Simulation summary

Cr2TaNbC4 (Imma), Imma chemical order, 62% hetero-pairs
functional: r²SCAN
remark: not the ground state
total magnetic moment per atom: 0.59 Bohr magnetons per atom

AgMnI4 (C2)
functional: HSE06
remark: not the ground state
total magnetic moment per atom: 0.00 Bohr magnetons per atom

UAuAs2 (P4/nmm)
functional: HSE06
total magnetic moment per atom: 0.56 Bohr magnetons per atom

Rb2FeF5 (P4/mmm)
functional: HSE06
total magnetic moment per atom: 0.00 Bohr magnetons per atom

Cs2FeBrF6 (I4/mmm), spins alternating (101) planes
functional: PBEsol+SOC
total magnetic moment per atom: 0.00 Bohr magnetons per atom

Mn2FeCoC4 (I-4), -1.2% strain applied along the [001] axis
functional: r²SCAN
total magnetic moment per atom: 0.34 Bohr magnetons per atom

HfFe2B2 (I4/mmm), +1.5% equibiaxial strain in (001)
functional: LDA
total magnetic moment per atom: 0.00 Bohr magnetons per atom

Ba2Cu2CoO2Se2 (I4/mmm)
functional: MS1
total magnetic moment per atom: 0.26 Bohr magnetons per atom

Pb2CdV6O18 (R3m)
functional: PBE+U
total magnetic moment per atom: 0.00 Bohr magnetons per atom

FeGeAl (I4mm)
functional: MGGAC
total magnetic moment per atom: 0.33 Bohr magnetons per atom

Nb4V4Ru4Al3Ga (P-43m), lattice fixed to that of Nb4Mn4Ru4Al3Ga
functional: PBEsol
total magnetic moment per atom: 0.67 Bohr magnetons per atom

Mn3NbZn8 (P3m1), under an applied pressure of 10 GPa
functional: PBEsol
total magnetic moment per atom: 0.55 Bohr magnetons per atom

CuNiO2 (C2/m), spins up-up-down
functional: r²SCAN
total magnetic moment per atom: 0.09 Bohr magnetons per atom

Mg2ScMoO6 (C2/m)
functional: HSE06
remark: doubtful
total magnetic moment per atom: 0.10 Bohr magnetons per atom

EuIr2Sb2 (I4/mmm)
functional: HSE06
total magnetic moment per atom: 1.42 Bohr magnetons per atom

Co6Ga2Al (C2/m)
functional: PBEsol
total magnetic moment per atom: 0.83 Bohr magnetons per atom

Fe2YO (Imma)
functional: mBEEF
remark: doubtful: the cells may be in different spin or electronic states, so their differences needn't come from the stated change
total magnetic moment per atom: 0.10 Bohr magnetons per atom

GdAu2Pb (Fm-3m)
functional: PBEsol
total magnetic moment per atom: 1.74 Bohr magnetons per atom

MgMnO3 (Cmcm)
functional: PBEsol
remark: not the ground state
total magnetic moment per atom: 0.60 Bohr magnetons per atom

C14H24N2NiO15P4 (C2/c), under an applied pressure of 4 GPa
functional: r2SCAN+rVV10
total magnetic moment per atom: 0.03 Bohr magnetons per atom

manganese(II) fluoride (I4/mmm)
functional: HSE06
total magnetic moment per atom: 0.00 Bohr magnetons per atom

Pd4NiCoSn2 (Pmmm)
functional: HSE06
total magnetic moment per atom: 0.23 Bohr magnetons per atom

La2Ni3MnSi4 (P-4m2), lattice fixed to that of La2Ni3MnGe4
functional: HSE06
total magnetic moment per atom: 0.43 Bohr magnetons per atom

Co2PdFe9 (P4/mmm)
functional: PBEsol
total magnetic moment per atom: 2.23 Bohr magnetons per atom

Cr4Fe (I4/m)
functional: r²SCAN
total magnetic moment per atom: 0.47 Bohr magnetons per atom

CeCuIn2 (Cmcm), lattice fixed to that of CePdIn2
functional: PBEsol
total magnetic moment per atom: 0.23 Bohr magnetons per atom

CuTaVO6 (P-1), P-1 chemical order, 33% hetero-pairs
functional: r²SCAN
remark: not the ground state
total magnetic moment per atom: 0.11 Bohr magnetons per atom

Cu2Cr3SbSe8 (R-3m), ↑↑↓
functional: WC
total magnetic moment per atom: 0.19 Bohr magnetons per atom

CaLaCo4As4 (P4/mmm)
functional: PBEsol+SOC
total magnetic moment per atom: 0.30 Bohr magnetons per atom

FeN (F-43m), on the lattice of ZnN
functional: r²SCAN
total magnetic moment per atom: 1.92 Bohr magnetons per atom

MnAu2Sn (Fm-3m), -1.5% strain applied along the [111] axis
functional: MS1
total magnetic moment per atom: 1.08 Bohr magnetons per atom

Sr2TiRuO6 (Fm-3m)
functional: WC
remark: doubtful: the run may have ended in a false, metastable or unconverged electronic or spin state
total magnetic moment per atom: 0.00 Bohr magnetons per atom